With DFT-LDA, we obtain for Fe2Co2Pd (I4mm) (+2.25% biaxial strain in the (100) plane) a cell length c of 15.91 Å, a density ρ of 9.620 g cm⁻³, a mean nearest-neighbour (NN) spacing of 2.433 Å, a shortest Co nearest-neighbour distance of 2.356 Å, a distance from cobalt to the furthest atom in its first coordination sphere of 2.824 Å and a lattice strain Δd/d0 of the (100) planes of -2.173 %. Calculations on Sc3YB2N6 (Cm) (-3% biaxial strain parallel to (100)) with r2SCAN+rVV10 (remark: doubtful) yield a hole conductivity effective mass (directional harmonic mean) of 1.449 m0. With PET-MAD-S 1.6 (machine-learned potential), we obtain for ordered In0.5Al0.5P0.5Sb0.5 (Pmm2) a Debye temperature from elastic wave velocities of 275.3 K. With GGA-PBE, we obtain for AgPO3 (Fd-3m) a G_VRH of 82.85 GPa, a VRH Young's modulus of 218.1 GPa, an elastic stiffness constant C11 of 286.9 GPa, an elastic stiffness constant C12 of 153.4 GPa and an elastic stiffness constant C44 of 95.75 GPa. Calculations on MoHfS4 (P-6m2) with rVV10 yield an elastic stiffness constant C33 of 51.65 GPa, an elastic stiffness constant C44 of 7.25 GPa and a Hill-averaged Poisson ratio of 0.301. With PBE+D3(BJ), we obtain for WMoSSe3 (P3m1) a cell length a of 3.245 Å, a cell length c of 12.60 Å, a density ρ of 7.929 g cm⁻³, a mean nearest-neighbour (NN) spacing of 2.490 Å, a shortest Se nearest-neighbour distance of 2.520 Å and a distance from selenium to the furthest atom in its first coordination sphere of 2.537 Å. Calculations on ZrSi2GeO8 (P-1) with GGA-PBEsol yield an atomic volume of 9.4 Å^3/atom. With SCAN, we obtain for HgZn5Te6 (mercury zinc telluride) (Cm) an electron effective mass m* of 0.07 m0. With PBE+D3(BJ), we obtain for hcp Zn (P63/mmc) (+2% uniaxial strain along [0001], other dimensions held) a D(E) averaged from about 0.2 eV below to about 0.2 eV above EF of 0.187 states/eV per atom and a uniaxial tensile stress (negative in compression) of 2.301 GPa. Calculations on CdSnO3 (cadmium tin oxide) (R32) with PBE+D3 yield a formation energy of -1.45 eV/atom. With GGA-PBE, we obtain for HfNiSn intermetallic (F-43m) (fixed HfPdSn cell) a hole conductivity effective mass (directional harmonic mean) of 0.526 m0 and a largest atomic spin magnetic moment of 0.000 μ_B. Calculations on In3PAs2 (P3m1) with r2SCAN+rVV10 yield a formation energy of -0.35 eV/atom. With GGA-PBEsol, we obtain for Sr5V5Si6 (strontium vanadium silicide) (Cm) a mean distance between the V site and its first-shell neighbors of 2.511 Å. Calculations on Pb3HgS2Se2 (Cm) with r²SCAN yield a mean distance between the lead site and the 4 closest atoms of 2.902 Å. With r²SCAN, we obtain for HfZrO4 (R-3m) an electron effective mass m* of 0.98 m0. Calculations on AuAgSn2 intermetallic (P3m1) with GGA-PBEsol yield a D(E) averaged from about 0.4 eV below to about 0.4 eV above EF of 0.347 states/eV per atom. With GGA-PBE, we obtain for Zr3V2MnB6 (zirconium vanadium manganese boride) (Immm) a largest atomic spin magnetic moment of 2.070 μ_B. Calculations on MgZnNF (P-6m2) (-2% biaxial strain in the (0001) plane) with SevenNet-0 (machine-learned potential) yield a lowest zone-center optical phonon frequency (negative if imaginary) of -138.7 cm⁻¹. With GGA-PBE, we obtain for ordered Ta2.5Nb2.5Si3 (I-4) (+1.6% biaxial strain parallel to (001)) a lattice strain Δd/d0 of the (001) planes of -1.137 %. With GGA-PBE, we obtain for TaRu2 intermetallic (Fd-3m) an atomic volume of 15.6 Å^3/atom. Calculations on Ti7C2N5 (C2/m) (ordered C2/m structure with 52% unlike-atom pairs) with r²SCAN (remark: doubtful: it includes the strain energy of another functional's geometry) yield a formation energy of -1.74 eV/atom. With SevenNet-l3i5 (machine-learned potential), we obtain for Mo3NbN4 (molybdenum niobium nitride) (Pm-3m) a formation energy of -0.31 eV/atom. Calculations on Hf3SSe5 (R3) (+1% biaxial strain parallel to (0001)) with rev-vdW-DF2 yield an electron effective mass m* of 0.49 m0. With r²SCAN, we obtain for L12 FePd3 an atomic volume of 14.4 Å^3/atom. With PW91, we obtain for PtNi3Cu2Al4 intermetallic (P3m1) an atomic volume of 14.2 Å^3/atom. With vdW-DF-cx, we obtain for NaYIr5Ag5 intermetallic (Cmm2) a D(E) averaged from about 0.4 eV below to about 0.4 eV above EF of 0.634 states/eV per atom. Calculations on a freestanding sheet of Bi2OTe2 with GGA-PBEsol yield an E_vac − E_CBM of 4.53 eV. Calculations on ScAlO3 (scandium aluminum oxide) (R32) (+1.5% biaxial strain parallel to (10-10), zero out-of-plane strain) with PET-OMAD-S (machine-learned potential) yield an E_strained − E_unstrained of 6.384 meV per atom and an average of the two in-plane principal stresses (tension taken as positive) of 6.566 GPa. Calculations on YSc4N5 (I4/m) (+2% biaxial strain in the (110) plane) with GGA-PBEsol yield an atomic volume of 12.2 Å^3/atom. With GGA-PBEsol, we obtain for Ti2HfCN2 (Imm2) ([100] axis strained uniaxially by -1%) a cell length a of 3.050 Å, a b-axis length of 4.337 Å, a cell length c of 9.284 Å, a density ρ of 8.500 g cm⁻³, a mean nearest-neighbour (NN) spacing of 2.129 Å and a shortest Ti nearest-neighbour distance of 2.102 Å. Calculations on Sr2RuSnO6 (I4/m) (-1.2% uniaxial strain along [100]) with GGA-PBE (remark: not the ground state) yield an atomic volume of 13.1 Å^3/atom. With DFT-LDA, we obtain for Ti2PtS2Se4 (P3m1) (remark: doubtful: it includes the strain energy of another functional's geometry) a formation energy of -1.01 eV/atom.